We ran ωB97M-V//ωB97X-D3(BJ) on the gas-phase dissociative ionization e⁻ + GaCl2(NMe2) → GaCl(NMe2)⁺ + Cl + 2 e⁻ (remark: not checked against measurements) and found that its thermochemical threshold at 0 K is 11.58 eV.
When the gas-phase dissociative electron attachment e⁻ + EtNH2 → CH3CHNH2 + H⁻ (parent molecule: ethylamine) is calculated with CCSD(T)//ωB97X-D3(BJ) (remark: not checked against measurements), the thermochemical threshold at 0 K is 3.17 eV.
When the gas-phase DI channel e⁻ + NbOF → 2e⁻ + NbO⁺ + F is calculated with PBE0-D3(BJ)//ωB97X-D3(BJ) (remark: not checked against measurements), the thermochemical threshold at 0 K is 12.89 eV.
When the gas-phase reaction e + AlF(OH) → Al(OH) + F⁺ + 2e is calculated with PBE0-D3(BJ)//ωB97X-D3(BJ) (remark: not checked against measurements), the thermochemical threshold at 0 K is 22.03 eV.